p(2×2)-O/Ir(111) (0.25 ML, fcc hollow), surface Ir atom (bonded to 9 Ir, and to Cl of the adsorbate; 1.2 Å below the adsorbate-free surface's top heavy atom; one of 2 alike) beside reacted SiHCl3 (split into Cl2Si (on Ir and O), H (on O) and Cl (on Ir)), adsorbed at an areal density of 0.98/nm² by r2SCAN ΔSCF on r2SCAN+rVV10 geometries (remark: its lab check passed, but had no case like this; other products may be lower) => Ir 4f7/2 BE (vs. EF, one-point calibration to experiment) 60.50 eV, ΔBE(Ir 4f7/2) vs. the substrate peak -0.31 eV, initial-state contribution to the substrate-referenced iridium 4f7/2 binding-energy shift -0.34 eV, final-state contribution to the Ir 4f7/2 core-level shift relative to the substrate peak 0.03 eV